Computed values

| Formula | Symmetry | System | Theory | Remark | Result |
|---|---|---|---|---|---|
| reaction of [Fe(NH3)(H2O)5]²⁺ with NH3 in water to give [Fe(NH3)2(H2O)4]²⁺ and H2O | - | - | ωB97M-V/SMD//B3LYP-D4 with 12 explicit outer waters | this method missed its lab check; the method's mean absolute error on like measurements is 1.8 log units | log10 of the binding constant at 25 °C 2.7; standard Gibbs energy of reaction at 25 °C -15.6 kJ/mol |
| CH3CCH adsorbed on Si-terminated PtSi(011) (axes b < a < c) | - | - | rev-vdW-DF2 | - | shortest bond from adsorbate C to surface Si 1.90 Å; C-H bond length within the adsorbate 1.10 Å; longest C-C bond length within the adsorbate 1.50 Å |
| alpha-germanium | - | complex of substitutional N and substitutional Al, at the measured lattice, charge -2, atom: Ge with 1 N at 1.91 Å and 3 Ge at 2.44 to 2.55 Å, 1.9 Å from the defect | PBEsol ΔSCF on r2SCAN geometries | such values missed their lab check; one k-point can split like atoms by about 0.3 eV | core-level Ge 2p binding-energy shift (relative to the perfect crystal) 0.03 eV |
| Lu-doped zinc-blende Ga0.75Sc0.25N (16.7% of cations replaced) | - | 0 GPa, Ga28Sc12Lu8N48 quasirandom supercell, single configuration | HSE06 on r2SCAN+rVV10 geometries | this method missed its lab check | calculated band gap (counting any defect levels) 3.5 eV |
| silicon | Fd-3m | Si recoil, 4-fold coordinated by Si, 144 atoms in the cell, 0 K, knock-on direction ≈3° from [-1-1-1] and 69° from an outward bond vector, Si atom 4.0 Å ahead and 2.0 Å off that line | r2SCAN molecular dynamics | not checked against measurements; may be too low, as the damage wasn't relaxed; from the kinematics of one head-on collision with a free atom | minimum H ion energy to give the threshold recoil (for any lasting damage) 77.7 eV; minimum He ion energy to give the threshold recoil (for any lasting damage) 23.8 eV; minimum B ion energy to give the threshold recoil (for any lasting damage) 13.0 eV; minimum F ion energy to give the threshold recoil (for any lasting damage) 10.8 eV; minimum Ar ion energy to give the threshold recoil (for any lasting damage) 10.7 eV; minimum As ion energy to give the threshold recoil (for any lasting damage) 13.1 eV |
| Si(001) substrate with a SiO2 interfacial layer (IL) under Hf0.5Zr0.5O2 | - | interface 4, the lower (001) face of Si against SiO2 | HSE06 | one small model of the interface; this method missed its lab check | valence band offset (VBM of Si less that of amorphous SiO2) 3.78 eV; conduction band offset (CBM of amorphous SiO2 less that of Si) 2.57 eV |
| H/Si(001)-(2×1), H-covered everywhere but the reaction site | - | reaction C2H2(g) → C2H2* (addition to dangling bonds; one C atom bonds to each site) at the two atoms of one dimer (bare Ge and bare Ge), surface supercell of 2.36 nm² | transition-state theory on RPBE//r2SCAN+rVV10 | r2SCAN+rVV10 missed its lab check on barriers | log10 of the rate of crossing the barrier in s⁻¹ (from the gas at 1 Torr, per free site, 400 °C) 1.0; log10 of the rate of crossing the barrier in s⁻¹ (from the gas at 1 Torr, per free site, 600 °C) 1.5; log10 of the rate of crossing the barrier in s⁻¹ (from the gas at 1 Torr, per free site, 800 °C) 1.8; log10 of the rate of crossing the barrier in s⁻¹ (from the gas at 1 Torr, per free site, 1000 °C) 2.0 |
| gold | Fm-3m | free-standing (111) slab, 1.43 nm thick,, 6 ML thick | RPBE on rescaled r2SCAN geometries | - | density of states at the Fermi level 0.307 states/(eV atom) |
| W(110) with 5.3 Cl/nm² on the terrace | - | etch step *WOCl2 + *Cl → WOCl3(g) (the W is an adatom, and takes Cl from the terrace), cell area 1.13 nm² | RPBE//r2SCAN+rVV10 | not checked against measurements; the open-shell product is less sure | reaction energy (to the separated products) 2.57 eV; desorption energy of the gaseous product 2.14 eV; desorption energy of the gaseous product (from its lowest adsorbed form found) 2.60 eV |
| amorphous InGaZnO4 | - | Zn atom (bonded to 4 O; to 5 O without the defect; 3.88 Å from the defect) at an O vacancy (charge +2; the missing O was bonded to 1 In, 1 Ga and 1 Zn; nearest metals In at 2.2 Å, Ga at 2.4 Å, Zn at 2.7 Å, Zn at 2.8 Å and In at 3.2 Å) | HSE06 on r2SCAN geometries | such values missed their lab check; a learned potential made the glass | quadrupole coupling C_Q of ⁶⁷Zn 31.8 MHz |
| a-In–Ga–Zn–O with cation ratio In:Ga:Zn = 2:1:1 | - | In atom (bonded to 6 O; to 5 O without the defect; 3.74 Å from the defect) at interstitial H (charge -1; as H on metal; nearest metals Zn at 1.7 Å, In at 1.9 Å, In at 2.6 Å, Zn at 2.7 Å and In at 3.0 Å) | LAK on r2SCAN geometries | such values missed their lab check, which had only other elements; a learned potential made the glass; usually not the lowest form at this charge | quadrupole coupling C_Q of ¹¹⁵In -206 MHz |
| SiH3Cl/c-TaN(100), clean surface, distorted | - | not dissociated, surface concentration 0.65E14 cm-2 | r2SCAN+rVV10 | partly dissociated, with a bond stretched by over 18%; distant slab atoms move, so it may depend on the cell's size; the thin slab distorts; the surface is metastable, as it has a lower form; at best metastable, as a reacted form is lower in r2SCAN+rVV10 | deformation energy of the surface 0.56 eV; deformation energy of the adsorbate 3.44 eV; interaction energy of the deformed adsorbate and surface -5.54 eV; nonlocal dispersion term of the adsorption energy -0.33 eV; zero-point energy change on adsorption -0.03 eV; highest harmonic wavenumber of the adsorbate 1521 cm-1 |
| exchange reaction MoF6(g) + Si2H6(g) → MoHF5(g) + SiH3SiH2F(g) | - | - | r2SCAN-D4//ωB97X-D3(BJ) | not checked against measurements | reaction enthalpy at 298 K 24.6 kJ/mol |
| electron-induced loss of a singly charged hydrogen cation from gas-phase CHBr leaving neutral CBr and 2 free electrons | - | - | PBE0-D3(BJ)//ωB97X-D3(BJ) | a ground state's spin is unsure | thermochemical threshold energy at 0 K 16.93 eV |
| SiGe (space group F-43m) doped with 3.7×10²⁰ cm⁻³ C occupying 1.56% of the Ge sublattice | - | ordered alloy, neutral dopants in a periodic supercell, undoped r2SCAN lattice parameters, without SOC | TASK on r2SCAN geometries | the same calculation in HSE06 missed its lab check; other states lie between the host-like edges | calculated change in the band gap on doping (between the host-like band edges) -0.032 eV |
| monolayer of SnS2 atop a polar Ga2S3 monolayer isostructural with α-In2Se3 | - | 1×1 on 1×1, polar layer lattice-matched by strain and polarized toward SnS2, contact on its tetrahedral side | HSE06 on r2SCAN+rVV10 geometries | not checked against measurements | calculated band gap 1.1 eV |
| clean RuAl(110) surface | - | C atom (bonded to 3 F, and to Ru of the surface) of intact adsorbed CF3, adsorbed at an areal density of 1.00/nm² | PBEsol ΔSCF on r2SCAN+rVV10 geometries | its lab check passed, but had no case like this; at best metastable, as a reacted form is lower | core-level C 1s binding energy (from the Fermi level, calibrated to one measured line) 289.25 eV |
| a-In–Ga–Zn–O with cation ratio In:Ga:Zn = 2:3:1 | - | O atom (neighbours Zn at 1.85 Å (which has 3 O), In at 2.06 Å (4 O), In at 2.10 Å (6 O); 3.24 Å from the defect) at an O vacancy holding one H (charge 0; as H on metal; the missing O was bonded to 1 In and 2 Ga; nearest metals In at 2.0 Å, Zn at 2.2 Å, In at 3.1 Å, Ga at 3.2 Å and Ga at 3.2 Å) | LAK on r2SCAN geometries | a learned potential made the glass; this form is never the stable one in HSE06 | net s spin on the atom (in its PAW sphere) 0.007 electrons; net p spin on the atom (in its PAW sphere) 0.053 electrons |
| gas-phase reaction B(OiPr)3 → B(OiPr)2 + OiPr | - | - | a collision-limit estimate on ωB97M(2)//PBE0-D3(BJ) | not checked against measurements | log10 of an upper bound on the high-pressure rate constant in s⁻¹ (200 °C) -41.9; log10 of an upper bound on the high-pressure rate constant in s⁻¹ (300 °C) -30.9; log10 of an upper bound on the high-pressure rate constant in s⁻¹ (400 °C) -23.1 |
| reaction Co(tmeda)* → Co(CH3N(CH3)CH2CHN(CH3)CH3)* + H* on Co(0001) | - | tmeda: tetramethylethylenediamine | r2SCAN+rVV10//rev-vdW-DF2 | the same calculation in rev-vdW-DF2 missed its lab check; the barrier may be too low, as DFT didn't follow the whole path | activation barrier from the adsorbed reactant 1.54 eV |
| amorphous In-Zn oxide (In:Zn = 1:2) | - | In atom (bonded to 5 O at 2.06 to 2.23 Å), defect-free, quenched sample 2 | r2SCAN | such values missed their lab check, which had only other elements; a learned potential made the glass | quadrupole coupling C_Q of ¹¹⁵In -113 MHz; field-gradient asymmetry η 0.56 |
| Mg2Cu3Si | P63/mmc | - | RPBE | not checked against measurements | Fermi surface area summed over both spins 20.0 Å⁻²; mean Fermi velocity 8.30 ×10⁵ m/s; density of states at the Fermi level 0.230 states/(eV atom) |
| heavily gallium-doped 4H-SiC (P6_3mc) with 1.56% silicon-site substitution (7.6×10²⁰ cm⁻³) | - | neutral dopant in a periodic supercell, hexagonal site with 4 C neighbors, undoped r2SCAN lattice parameters, 3m site symmetry, without SOC | HSE06 on r2SCAN geometries | not checked against measurements; another form is close in energy, and other methods may prefer it | number of free holes per dopant 1 |
| the gas-phase ion-pair formation e⁻ + RhH(PF3)2 → RhH(PF3)⁺ + PF3⁻ + e⁻ | - | - | PBE0-D3(BJ)//ωB97X-D3(BJ) | not checked against measurements | thermochemical threshold energy at 0 K 9.70 eV |